DFT results

MoW3Se8 in #187, under uniaxial strain of +3% in the [11-20] direction
functional: r2SCAN+rVV10
remark: doubtful
conduction-band effective mass: 0.80 m₀

rhombohedral germanium telluride
functional: LDA
remark: without LO-TO splitting
top zone-centre optical mode: 120 cm^-1
observed: highest zone-centre phonon 122 cm⁻¹ (rhombohedral, A1 mode, Raman)

Ni7PtSi4 in #164, at 5 GPa
functional: PET-OMAD-S (machine-learned potential)
cell volume per atom: 11 Å³/atom

lead titanate (PbTiO3) in #38, (001) biaxial strain, ε = +2%
functional: MACE-MPA-0 (machine-learned potential)
strain energy: 9.112 meV atom⁻¹
average of the two in-plane principal stresses (tension taken as positive): 5.394 GPa

ZnLa6GeC2 in #123
functional: revPBE
mean density of states in a window of roughly ±0.2 eV centred on E_F: 0.936 states/eV per atom

Co3NiCu3Ag in P-6m2
functional: PBE
magnetic moment per atom: 0.7 μ_B/atom

AlGa3P3Sb in #38
functional: PBE
cell volume per atom: 23 Å³/atom

MgSnS2 in P4mm
functional: rev-vdW-DF2
reciprocal of the direction-averaged inverse hole effective mass: 0.732 m₀

hafnium titanate (HfTiO4) in #115
functional: PBE
cell volume per atom: 11 Å³/atom

W2VTiN2 in #20, (001) biaxial strain, ε = -2%
functional: PET-OMat-S (machine-learned potential)
strain energy: 11.38 meV atom⁻¹
average of the two in-plane principal stresses (tension taken as positive): -8.331 GPa

cubic perovskite NbBaO3
functional: AM05
Poisson's ratio (Voigt–Reuss–Hill average): 0.264
longitudinal sound velocity v_l (polycrystalline): 6.851 km/s
transverse elastic wave velocity in the polycrystal: 3.879 km/s
Debye characteristic temperature from elastic data: 537.4 K

CuBiF4 in R-3m
functional: MS2
cell volume per atom: 14 Å³/atom

CuNa2Ge2O6 in #14
functional: SevenNet-0 (machine-learned potential)
VRH shear modulus G: 17.34 GPa
polycrystalline Young's modulus (Hill): 44.85 GPa
Poisson's ratio (Voigt–Reuss–Hill average): 0.293
longitudinal sound velocity v_l (polycrystalline): 4.078 km/s
transverse elastic wave velocity in the polycrystal: 2.206 km/s
Debye characteristic temperature from elastic data: 298.1 K

V3Li3S5Se in #8
functional: PET-OMAD-S (machine-learned potential)
bulk elastic modulus: 72 GPa

Ti3Sr2BaO9 in #164
functional: PBEsol
conduction-band effective mass: 0.55 m₀

RuV3Ca4O12 in #139
functional: PBE+U
cell volume per atom: 12 Å³/atom

LiInSnO4 in Pmc21
functional: HSEsol
calculated electronic band gap: 3.6 eV

GaAlBAs3 in P3m1, -0.8% biaxial strain in the (0001) plane
functional: PBE
perpendicular strain ε_⊥ along the (0001) normal: 0.320 %

Ti2CaBaO6 in #123, ε_biax = +4.5% in the (110) plane, all other strains zero
functional: r2SCAN
conduction-band effective mass: 0.67 m₀

ZnHgTe2 in #115
functional: r2SCAN
bulk elastic modulus: 45 GPa

Sn3HfS8 in #10, (001) biaxial strain, ε = -0.5%
functional: PBE+D3(BJ)
calculated electronic band gap: 0.2 eV

Fe4Ni in Fmmm, +2% biaxial strain in the (001) plane
functional: PBEsol
cell volume per atom: 11 Å³/atom

GaAl2InSe6 in #8
functional: SevenNet-0 (machine-learned potential)
remark: doubtful: it relaxed to a cell whose proportions differ from the given one's by over 8%
VRH shear modulus G: 8.94 GPa
polycrystalline Young's modulus (Hill): 21.86 GPa
Poisson's ratio (Voigt–Reuss–Hill average): 0.223
longitudinal sound velocity v_l (polycrystalline): 2.413 km/s
transverse elastic wave velocity in the polycrystal: 1.442 km/s
Debye characteristic temperature from elastic data: 157.4 K

NbSiC2 in #156
functional: PET-MAD-S 1.6 (machine-learned potential)
C44: 57.92 GPa
Poisson's ratio (Voigt–Reuss–Hill average): 0.327
longitudinal sound velocity v_l (polycrystalline): 7.927 km/s
transverse elastic wave velocity in the polycrystal: 4.023 km/s
Debye characteristic temperature from elastic data: 580.0 K